When Pd<sub>3</sub>HgCd<sub>3</sub>Sn (Pm) ((100)-plane biaxial strain: -2%) is calculated with SevenNet-l3i5 (machine-learned potential), the elastic strain energy is 5.093 meV per atom and the mean in-plane stress σ<sub>∥</sub> (positive = tensile) is -2.189 GPa. We ran PET-OMat-S (machine-learned potential) on AlN (+1% [0001] uniaxial strain) and found that its elastic strain energy is 1.063 meV per atom and its uniaxial normal stress (compression negative) is 3.307 GPa. When Ge<sub>3</sub>SiO<sub>8</sub> (Cmmm) ((001)-plane biaxial strain: +3%) is calculated with rigid-ion Morse (force field), the elastic strain energy is 21.84 meV per atom and the mean in-plane stress σ<sub>∥</sub> (positive = tensile) is 11.70 GPa. When W<sub>7</sub>Mo (C2/m) ((001)-plane biaxial strain: -2.4%) is calculated with GFN1-xTB (tight binding), the elastic strain energy is 33.12 meV per atom and the mean in-plane stress σ<sub>∥</sub> (positive = tensile) is -13.47 GPa. When Pb<sub>3</sub>SSe<sub>2</sub> (C2/m) ((001)-plane biaxial strain: +1.2%) is calculated with PBEsol (remark: doubtful: it relaxed to a cell whose proportions differ from the given one's by over 8%), the elastic strain energy is 1.978 meV per atom and the mean in-plane stress σ<sub>∥</sub> (positive = tensile) is 0.918 GPa. We ran PET-OMAD-S (machine-learned potential) on Mg2Zn3O5 (Imm2) (-2.25% biaxial strain in the (001) plane, other dimensions held) and found that its elastic strain energy is 11.02 meV per atom and its mean in-plane stress σ<sub>∥</sub> (positive = tensile) is -6.938 GPa. When TaNbO<sub>5</sub> (Pm) ((001)-plane biaxial strain: +1.6%) is calculated with r2SCAN, the elastic strain energy is 10.58 meV per atom and the mean in-plane stress σ<sub>∥</sub> (positive = tensile) is 7.584 GPa. We ran PBE on HfSiO4 (F-43m) (+2% biaxial strain in the (111) plane, other dimensions held) and found that its elastic strain energy is 12.72 meV per atom and its mean in-plane stress σ<sub>∥</sub> (positive = tensile) is 4.428 GPa. We ran PBEsol on InGaAl2P4 (No. 160) ((10-10) plane strained biaxially by +0.75%) and found that its elastic strain energy is 1.142 meV per atom and its mean in-plane stress σ<sub>∥</sub> (positive = tensile) is 1.170 GPa. We ran PET-MAD-S 1.6 (machine-learned potential) on ZrTi<sub>5</sub> (P-6m2) (+2% [11-20] uniaxial strain) and found that its elastic strain energy is 1.296 meV per atom and its uniaxial normal stress (compression negative) is 1.498 GPa. When HfPtSe4 (P2/m) (+1% biaxial strain in the (100) plane) is calculated with MACE-MPA-0+D3(BJ) (machine-learned potential), the elastic strain energy is 1.283 meV per atom and the mean in-plane stress σ<sub>∥</sub> (positive = tensile) is 0.913 GPa. When Sc<sub>2</sub>Ru<sub>3</sub>Ni<sub>3</sub>C<sub>2</sub> (P-4m2) (biaxially strained by +2% in the (001) plane, cell otherwise fixed) is calculated with MACE-MPA-0 (machine-learned potential), the elastic strain energy is 13.52 meV per atom and the mean in-plane stress σ<sub>∥</sub> (positive = tensile) is 8.080 GPa.